Computed values

* clean Ru(0001), reaction [C4H4S]* + Ru(tmm)(CO)3 → [C4H4S]Ru(tmm)(CO)2* + CO (Ru(tmm)(CO)3 = tricarbonyl(trimethylenemethane)ruthenium) at a full inhibitor layer of thiophene (bound by thiophene → C4H4S*; 2.5 per nm²), less one molecule per cell,, 1.57 nm² cell: r2SCAN+rVV10 q_Bader of the reacting S atom at the transition state -0.18 e, q_Bader of the reacting Ru atom at the transition state 0.73 e, q_Bader of the reacting C atom at the transition state 0.73 e